Calculated properties

crystal  symmetry  case  functional  result
lead manganese tungsten oxide PbMnWO6  #149  -  vdW-DF-C09  hole effective mass (harmonic mean over directions) 0.596 m0; maximum spin magnetic moment on a single atom 2.677 Bohr magnetons
CdBi2S4  R-3m  -0.75% uniaxial strain along [1-100]  PBEsol+D3(BJ)  hole effective mass (harmonic mean over directions) 0.341 m0; E(ε) − E(0) 0.309 meV per atom; applied uniaxial stress (σ > 0 for tension) -0.575 GPa